DFT results

| Crystal | Symmetry | System | Functional | Result |
|---|---|---|---|---|
| WMoSSe3 | Pm | sheet, 2 layers | r2SCAN+D3(BJ) | directional harmonic mean hole mass ⟨1/m$_h$*⟩⁻¹ 1.229 m₀ |
| Y2ZnIn | P4/mmm | (110) surface, 12.7 Å film | r2SCAN | DOS within ~0.2 eV of E$_F$ 0.902 states/eV per atom |
| CdNiC2O6 | R-3 | Co substituting for Ni, 1 in 7 | HSE06 | calculated max. energy gap near E$_F$ 4.921 eV; calculated E$_{LUMO}$ − E$_{HOMO}$ 4.921 eV; total spin magnetic moment of the cell 15 Bohr magnetons; highest spin moment of any atom 2.717 Bohr magnetons |
| indium vanadium oxide In$_2$VO$_5$ | Cmcm, no. 63 | (001) surface plane, t$_{film}$ = 5.1 Å | HSE06 | magnetization M 0.12 μB/atom |